First-principles data

Crystal, Symmetry, Case, experiment, Method, Remark, Calculated Eg [eV]
SrPb3S4, "R-3m, #166", -, -, r²SCAN+rVV10, -, 1.2
Ca3AlN3, P63/m, -, -, DFT-HSE06, -, 1.8
VOBr, "Pmmn, #59", -, -, DFT-HSE06, -, 2.8
CdZn7O8, Cm, -, -, DFT-HSE06, -, 2.2
La11YAu12Bi16, "P-4, #81", -, -, HSEsol, -, 0.8
CuAu2SbO4, "P1, #1", -, -, DFT-HSE06, -, 0.6
NiSiO3, C2/c, -, -, DFT-HSE06, -, 4.9
MgSiSbP, I212121, -, -, r²SCANh, -, 1.5
ZnSnP2O7, "P-1, #2", -, -, DFT-HSE06, -, 5.0
Mg2ZnO3, "Cmc21, #36", -, -, DFT-HSE06, -, 4.3
MnZr3S8, "R-3m, #166", -, -, r²SCAN+rVV10, -, 0.5
SrGaP, P4/nmm, -, -, DFT-r2SCAN, -, 0.0
Be16InGe15As32, "P-4, #81", -, -, r²SCANh, -, 0.0
maricite-type AgMgVO4, -, -, -, DFT-HSE06, -, 3.9
In2GeSiSe6, P31m, -, -, DFT-HSE06, -, 1.5
Ba4ThO6, "R-3c, #167", -, -, DFT-HSE06, -, 4.6
ZnSe, "P63mc, #186", -, "ZnSe (cubic (Td)): band gap = 2.82 eV (single crystal, direct)", G0W0 with spin-orbit coupling, -, 2.6
Ag2HgSiSeS3, "Cm, #8", -, -, DD-RSH-CAM with spin-orbit coupling, -, 1.7
CsPr(CO3)2, "P-1, #2", -, -, r²SCAN+rVV10, 4f levels left out, 5.2
SrPt3Al2, "P6/mmm, #191", -, -, DFT-PBEsol, -, 0.0
YBiO4, P2/c, -, -, DFT-r2SCAN, -, 1.1
La3Pd4Ga7, "C2/m, #12", -, -, r²SCAN+rVV10, -, 0.0
BaZnVF7, "P21/c, #14", -, -, DFT-HSE06, -, 3.6
ThNbN3, "Cmcm, #63", -, -, DFT-HSE06, -, 1.9
Sr8Nb8O24N, "Pmmm, #47", spin-unpolarized, -, DFT-r2SCAN, -, 0.0
Rb2CaCl4, I4/mmm, -, -, DFT-HSE06, -, 6.2
Lu7YTa8O32, C2, -, -, r²SCANh, -, 5.5
LaPdTl, "P-62m, #189", -, -, DFT-r2SCAN, -, 0.0
ThTiO4, "I41/a, #88", -, -, DFT-HSE06, -, 5.5
BaCa2RuO5, Immm, -, -, DFT-r2SCAN, -, 0.0
Ti2VO4, "Fdd2, #43", -, -, DFT-HSE06, -, 1.4
Ag3Sc(PO4)2, "C2/m, #12", -, -, DD-r²SCANH with spin-orbit coupling, -, 4.5